Computed values

Formula, System, Method, Remark, "Passivation reaction energy referenced to molecular F2 (E_F at Si mid-gap, negative = exothermic) [eV]", "ΔE_pass (from HF, 1/2 H2 released, E_F at Si midgap, negative if exothermic) [eV]"
Si dangling bond (backed by three O) with added F near the interface of nitrided SiO2 on Si(110), "6.1 Å deep in a-SiO2, measured from interface 1", HSE, "one site in one model; the site was built around H, so may be tight; a lower structure may be missing; not checked against measurements", -6.14, -3.23